indium zinc oxide (amorphous, 5 In per 1 Zn), O atom (bonded to 3 In and 1 Zn; 3.04 Å from the defect) at an O vacancy (charge +2; the missing O was bonded to 1 In and 2 Zn; nearest metals In at 2.4 Å, Zn at 2.4 Å, Zn at 2.7 Å, In at 3.6 Å and In at 3.7 Å) by DFT-r2SCAN (remark: such values missed their lab check; a learned potential made the glass) => quadrupole coupling C_Q of ¹⁷O -1.93 MHz, field-gradient asymmetry η 0.64
Ti in place of Al at the 180° domain wall on (11-20) in wurtzite AlN, the armchair inversion boundary, charge +1, one defect per 107 Å² of wall, wall moving held flat by PBEsol on r2SCAN+rVV10 geometries (remark: not checked against measurements) => barrier for the same area of wall without the defect 1.873 eV
gaseous Sn(OAc)⁻, triplet, rearranged, anion of: (acetato)tin by ωB97X-D3(BJ) => shortest Sn-O distance 2.181 Å
In at the coincidence interface of Cu(111) with β-Si3N4(0001), one solute atom per 0.50 nm², matched at 9:1 surface cells, rotated by 0°, Si3N4 strained by -0.3% and -0.3% by DFT-r2SCAN (remark: not checked against measurements; an idealized interface, with no sites tried inside the Si3N4) => segregation energy from a substitutional site in bulk Cu (negative if bound) (most stable site) -0.41 eV
gas-phase reaction TaCl4(NHEt) → TaHCl4 + HN=CHMe by transition-state theory on PBE0-D3(BJ) (remark: not checked against measurements; the saddle lies below the separated products) => log10 of the high-pressure rate constant in s⁻¹ (200 °C) -4.8, log10 of the high-pressure rate constant in s⁻¹ (300 °C) -1.7, log10 of the high-pressure rate constant in s⁻¹ (400 °C) 0.5
cubic intermetallic PtAl [P2₁3], free-standing (111) nanofilm (thickness 1.69 nm), 24 atomic layers, unlike faces with the top one Pt-terminated and cut 0.87 Å above the next Al layer by DFT-r2SCAN => relaxed interlayer spacing (layers 1 and 2 from the top) 0.609 Å, relaxed interlayer spacing (layers 2 and 3 from the top) 0.817 Å, relaxed interlayer spacing (layers 3 and 4 from the top) 0.956 Å
gaseous Si(NEt2)(OMe)3, name: (diethylamino)trimethoxysilane by ωB97M-V//ωB97X-D3(BJ) => N 2p share of the orbital emptied by vertical ionization 69 %, C 2p share of the orbital emptied by vertical ionization 12 %, H 1s share of the orbital emptied by vertical ionization 8 %, O 2p share of the orbital emptied by vertical ionization 5 %, root-mean-square radius of the orbital emptied by vertical ionization 1.6 Å
amorphous InGaZnO4 (cooled at 270 K/ps), O atom (bonded to 2 Ga and 1 Zn; 3.01 Å from the defect) at an O vacancy holding one H (charge -1; as H on metal; the missing O was bonded to 2 In and 1 Ga; nearest metals Zn at 1.7 Å, In at 2.0 Å, In at 2.5 Å, Zn at 3.0 Å and Ga at 3.5 Å) by DFT-r2SCAN (remark: not checked against measurements; a learned potential made the glass; it may ionize in a larger cell; metals trap two of the electrons, and in HSE06 such forms are almost never as stable as charge +1; without the cell's charged background, about 0.2 eV higher per unit of positive charge; with the core hole its sign may differ) => initial-state O 1s binding-energy shift (relative to its element's mean in the defect-free film) -0.11 eV, initial-state O 1s binding-energy shift (relative to the same atom without the defect) -0.14 eV
neutral Tc atom interacting with a neutral Os atom in vacuum, lowest electronic state found, spin-unrestricted by scalar-relativistic r2SCAN (remark: spin-contaminated, so the true ground state's may differ) => net number of unpaired spins (0.35 Å apart) 1, net number of unpaired spins (0.8 Å apart) 3
capture of a free electron by vapor-phase Ni(NH₂)₂ with dissociation to Ni(NH₂)⁻ + NH₂ by B2GP-PLYP-D3(BJ)//ωB97X-D3(BJ) (remark: not checked against measurements; a ground state's spin is unsure) => thermochemical threshold energy at 0 K 2.75 eV
La-doped ferroelectric ZrO₂ (Pca21, 6.25% cation substitution, 1.56% of O sites vacant for charge compensation) with dopants filling adjacent (001) cation planes one after another, stress-free, Zr30La2O63 cell, uniform polarization reversal with the polar and spacer layers swapping roles by r2SCAN+rVV10 => volume per cation site (at the transition state) 34.62 Å³, calculated band gap (at the transition state) 3.96 eV
rock salt GaN with Li on 12.5% of the cation sites and Nb on 12.5% of the cation sites, stress-free, one quasi-random Ga36Li6Nb6N48 cell by r2SCAN+rVV10 (remark: not checked against measurements) => lattice constant a 4.255 Å
monolayer puckered SnSe (free-standing) containing Sn_Se by r2SCAN+rVV10+SOC (remark: an unsure charge correction; such values missed their lab check) => transition level above valence band (+2/0) 0.10 eV, transition level below conduction band (+2/0) 1.20 eV, transition level relative to the vacuum level (+2/0) -4.55 eV
bare W(110), bis(cyclopentadienyl)dimethylhafnium adsorbed on a full inhibitor layer of ethanol (bound by EtOH → C2H5O* + ½ H2; 6.7 per nm²), less one molecule per cell,, 1.48 nm² cell by transition-state theory on optB88-vdW//r2SCAN+rVV10 (remark: not checked against measurements; the reference layer relaxed to a lower form; with estimated vibrations) => Arrhenius activation energy of molecular desorption (250 °C) 0.69 eV, log10 of the rate constant of molecular desorption in s⁻¹ (150 °C) 9.6, log10 of the rate constant of molecular desorption in s⁻¹ (250 °C) 11.2, log10 of the rate constant of molecular desorption in s⁻¹ (350 °C) 12.2
the gas-phase dissociation BuPO3H2⁺ (rearranged) → nBu⁺ (rearranged) + PO(OH)2, parent molecule: butylphosphonic acid by ωB97M-V//ωB97X-D3(BJ) (remark: not checked against measurements) => dissociation energy at 0 K 2.36 eV
ZrO₂ in the tetragonal P42/nmc structure with Al replacing 6.25% of the cations and F replacing 3.12% of the anions, stress-free, one quasi-random Zr30Al2O62F2 cell by r2SCAN+rVV10 (remark: not checked against measurements) => Hill bulk modulus 192 GPa, Hill shear modulus 66 GPa
tetragonal intermetallic LiPd₂Tl [I4/mmm], r2SCAN structure by LAK => mean Fermi velocity 10.8 ×10⁵ m/s
freestanding Hf₀.₅Zr₀.₅O₂ membrane with (1̄01) faces and 8 cation layers, derived from the monoclinic P21/c polymorph, Hf and Zr in alternate planes, at +3% biaxial strain, bare by one-shot HSE06 on r2SCAN+rVV10 orbitals and geometries (remark: this method missed its lab check; the k-mesh can miss a band edge) => ionisation energy (from the bulk band edge, mean of both faces) 7.27 eV
gaseous CH2CN, name: cyanomethyl radical by CCSD(T)//ωB97X-D3(BJ) => adiabatic ionization energy 10.24 eV, adiabatic electron affinity 1.52 eV
star-C4 adsorbed on Al/Co-terminated CoAl(110), star-C4: three bare carbon atoms around a fourth by r2SCAN+rVV10//rev-vdW-DF2 (remark: the same calculation in rev-vdW-DF2 missed its lab check; the energy of spin polarization is rev-vdW-DF2's; the program warned about an electronic state; the slab's lower magnetic state isn't used) => formation energy (against CH4(g) and H2(g)) 8.39 eV
silicon, point defect Gd(Si) by DD-RSH-CAM => distance from the Gd atom to its nearest neighbour, Si (charge +1) 2.71 Å, displacement of the Gd atom from the lattice site (charge +1) 1.07 Å, distance from the Gd atom to its nearest neighbour, Si (charge 0) 2.72 Å, displacement of the Gd atom from the lattice site (charge 0) 1.07 Å, distance from the Gd atom to its nearest neighbour, Si (charge -1) 2.74 Å, displacement of the Gd atom from the lattice site (charge -1) 1.05 Å
reaction Al(CH3CH(CH3)O)* → Al* + CH3CH(CH3)O* on Al-terminated γ-TiAl(110) by harmonic transition-state theory on rev-vdW-DF2 (remark: this method missed its lab check on barriers; the saddle has no imaginary mode on a rigid slab) => log10 of the forward rate constant in s⁻¹ (200 °C) 4.3, log10 of the forward rate constant in s⁻¹ (300 °C) 5.6, log10 of the forward rate constant in s⁻¹ (400 °C) 6.6, log10 of the backward rate constant in s⁻¹ (300 °C, per site at unit coverages) 9.4
silicon at the Σ11 [11̄0](332) symmetrical tilt grain boundary in body-centered cubic molybdenum, 1.07 solute atoms per nm² by DFT-r2SCAN (remark: this method missed its lab check) => segregation energy from its most stable site in bulk Mo (negative if bound) (most stable site) -0.68 eV
reaction HMe-amd* → Me-amd* + H* on Rh(111), HMe-amd: N,N'-dimethylacetamidine, Me-amd: N,N'-dimethylacetamidinate by rev-vdW-DF2 (remark: this method missed its lab check) => activation barrier from the adsorbed reactant 0.73 eV, energy of the transition state relative to the gas-phase reactant -1.33 eV
(0001) surface of ruthenium with every fcc hollow occupied by one hydrogen atom, O atom (in C3H2CoNO4; bonded to C; one of 3 alike) of reacted Co(CO)3(NO) (turned into C3HCoNO4 (with H from the slab, on H and Ru)), coverage 0.99 per nm² by r2SCAN+rVV10 (remark: other products may be lower) => bond length O-C 1.14 Å, height above the adsorbate-free surface's top heavy atom 4.1 Å
wurtzite AlN [P63mc], P on Al's site, charge +1, spin 1/2, about Cs symmetry, nucleus: Al with 4 N at 1.86 to 1.93 Å, 3.15 Å from the atom with the most spin, mean of 2 alike by PBEsol on HSE06 geometries (remark: this charge is never the stable one; the isotropic part lacks core polarization) => isotropic ²⁷Al hyperfine coupling a 31.4 MHz, axial ²⁷Al hyperfine coupling b (A∥ = a + 2b) 1.90 MHz
Bi_Se in free-standing monolayer 2H-WSe₂ by DFT-HSE06 (remark: not checked against measurements) => formation energy when neutral (from solid Bi and solid Se) 2.67 eV
ZnEt2 adsorbed on fluorinated α-Al2O3(0001), with 15.3 bridging F per nm², coverage 0.73 per nm², intact by rev-vdW-DF2//r2SCAN+rVV10 (remark: not checked against measurements) => adsorption energy (negative if bound) -0.34 eV
gas-phase dissociative electron attachment e⁻ + ZnMeCl → ZnMe⁻ + Cl by r2SCAN-D4//ωB97X-D3(BJ) (remark: not checked against measurements) => thermochemical threshold energy at 0 K 3.93 eV
neutral Cr atom interacting with a neutral Fe atom in vacuum, lowest electronic state found, head-on collision, by centre-of-mass energy by scalar-relativistic CCSD(T) (remark: not checked against measurements) => distance of closest approach (at 100 eV) 0.887 Å, distance of closest approach (at 300 eV) 0.692 Å, distance of closest approach (at 1000 eV) 0.510 Å, distance of closest approach (at 3000 eV) 0.350 Å
amorphous SiO2 with 4.1 OH per nm², reaction O-H* + MoO2Cl2 → O-MoO2Cl* + HCl at a full inhibitor layer of (3-aminopropyl)triethoxysilane (bound by APTES + H* → SiC7H18NO2* + C2H6O; 1.4 per nm²), less one molecule per cell,, 1.45 nm² cell by r2SCAN+rVV10 (remark: not checked against measurements; one patch of a glass that a learned potential made; the slab has a lower form) => transition-state energy (relative to the separated reactants) -0.03 eV, activation barrier (from the adsorbed state) 1.20 eV, reaction energy (from the separated reactants to the adsorbed products) -0.57 eV, reaction energy (from the separated reactants to the separated products) -0.24 eV
phosphosilicate glass with one P to eight Si (modelled as Si32P4O74), reaction P-O + NH3 → P-NH2 + H-O of one molecule with one P-O bond, at one 1.55 Å bond picked as typical, with the attacked P bonded to 4 O, and the leaving O to 1 P and 1 Si at an angle of 147° to the bond by PBE0-D3(BJ) on r2SCAN+rVV10 geometries (remark: the same calculation in r2SCAN+rVV10 missed its lab check on reaction energies; the glass is a bond-switching model) => reaction energy (from the free gas and the empty glass, negative if favourable) 0.56 eV